formula  space group  system  theory  static dielectric constant εs (AMSET input)  ħω_po [meV]
monoclinic CuIn5Se4S4  C2  temperature: 600, bands: hse06, carriers: electrons, doping: 19  phonons at Γ and the response to a field (r²SCAN)  10.8  24
orthorhombic CaNb2O6 (calcium metaniobate)  Pbcn  -  phonons at Γ and the response to a field (r²SCAN)  19.0  70
orthorhombic ordered CdSe0.75S0.25  Pmn21  -  phonons at Γ and the response to a field (r²SCAN+rVV10)  9.4  28
ilmenite sodium bismuthate(V)  -  -  phonons at Γ and the response to a field (r²SCAN)  9.6  53